Simulation summary

In8Te2Se3S3, N substituting for Se (site 3 of 3) in a sheet, 1 in 6 | DFT-r2SCAN | unit-cell edge length a: 4.031 Å | lattice constant b: 13.86 Å | vertical distance between the top and bottom atoms: 5.852 Å | doped-site bond distance d_avg, averaged over the 3 nearest neighbours: 2.149 Å | areal strain based on area per atom: -1.821 %
orthorhombic strontium stannate (space group Pnma), Br-for-O substitution (Br_O) (4-fold site), on 1 of 24 sublattice sites | DFT-r2SCAN | unit-cell edge length a: 5.758 Å | lattice constant b: 8.448 Å | unit-cell parameter c: 5.763 Å | doped-site bond distance d_avg, averaged over the 2 nearest neighbours: 2.535 Å | change in average atomic volume: 5.737 %
Br6Mg2Ni (space group C2/m) | HSE06+D3 | unit-cell edge length a: 14.43 Å | lattice constant b: 3.774 Å | unit-cell parameter c: 9.164 Å | ρ: 4.093 g/cm^3 | ⟨dNN⟩: 2.609 Å | cell angle beta (conventional cell): 107.5 degrees
Cd7S5Se2 (space group I-4m2) | DFT-HSE06 | unit-cell edge length a: 4.214 Å | unit-cell parameter c: 41.70 Å
CdCl6IrK (space group C2) | DFT-HSE06 | unit-cell edge length a: 6.567 Å | unit-cell parameter c: 6.883 Å | ρ: 3.594 g/cm^3 | ⟨dNN⟩: 2.476 Å | avg. distance from K to its 6 NNs: 3.180 Å
AgIn3S8Sn2 (space group R3m), Pb-for-Sn substitution (Pb_Sn) (6-fold site), on 1 of 4 sublattice sites | DFT-r2SCAN | unit-cell edge length a: 7.823 Å | unit-cell parameter c: 19.20 Å | doped-site bond distance d_avg, averaged over the 6 nearest neighbours: 2.917 Å | change in average atomic volume: 1.633 %
Br6KRe (space group R-3) | DFT-r2SCAN | unit-cell edge length a: 6.985 Å | unit-cell parameter c: 18.97 Å
Cu6MgSc5 (space group Immm) | DFT-r2SCAN | unit-cell edge length a: 4.554 Å | lattice constant b: 6.460 Å | unit-cell parameter c: 13.65 Å | ρ: 5.214 g/cm^3 | ⟨dNN⟩: 2.762 Å | avg. distance from Cu to its 14 NNs: 2.977 Å